hexagonal SnGe$_2$ (P6$_3$/mmc)
functional: DFT (r2SCAN)
volume: 22.5 Å^3/atom

tetragonal Bi$_4$Ni$_4$Hf$_3$ (I$\bar{4}$2m)
functional: hybrid DFT (HSE06)
calculated E$_g$^dir: 1.16 eV
calculated band gap including spin-orbit coupling: 0.57 eV

trigonal Zn$_4$Ta$_2$N (P3)
functional: DFT-PBEsol
volume: 13.6 Å^3/atom

HfNi2N (Cmcm)
functional: DFT (r2SCAN)
formation energy from the elements: -0.37 eV per atom

orthorhombic Ni$_4$Ti$_7$SiB$_{12}$ (Pmmm)
functional: DFT (r2SCAN)
volume: 9.3 Å^3/atom

monoclinic BeZnCu$_3$O$_5$ (Cm)
functional: r²SCAN+U
largest atomic magnetic moment: 0.64 Bohr magnetons
magnetisation μ$_{0M}$: 0.00 T
energetic preference for ferromagnetism over the lowest-lying alternative ordering: -19 meV per magnetic atom

niccolite (NiAs)
functional: DFT (r2SCAN)
formation energy from the elements: -0.29 eV per atom
measured: formation enthalpy -72 kJ/mol (hexagonal, 298 K)

monoclinic TaTi$_5$C$_5$ (C2/m)
functional: DFT (r2SCAN)
ρ$_{calc}$: 6.45 g/cm^3
ΔE vs. competing phases: 26 meV per atom
atomisation energy per atom: 7.25 eV per atom
electronic density of states at the Fermi level N(E$_F$): 0.34 per eV per atom